Task: estimate the r²SCAN shifted to the HSE06 gap result for monoclinic LaTaN3 (P2_1/c).
Answer: static index of refraction (electronic only) 3.00, optical dielectric constant 8.99, index of refraction at 589 nm 3.51, Δn(λ → ∞) 0.190, birefringence at a wavelength of 589 nm 0.470 and energy at which direct absorption first reaches 1 per micrometre 1.83 eV

Task: estimate the r2SCAN result for orthorhombic YBiO3 (Pnma).
Answer: electron mass parallel to the a-axis 0.49 m₀, b-axis electron effective mass 1.4 m₀ and electron mass parallel to the c-axis 1.4 m₀

Q: What does r²SCAN+rVV10 give for monoclinic Tl3Pu2HfSe6 (C2/m)?
A: The Fermi-level density of states is 0.59 per eV per atom.

Q: What does r²SCAN shifted to the HSE06 gap with spin–orbit coupling give for Mg2TeSe (R-3m)?
A: The ordinary index no at 589 nm (E ⊥ c) is 2.86 and the refractive index n in the crystallographic c direction at λ = 589 nm is 2.81.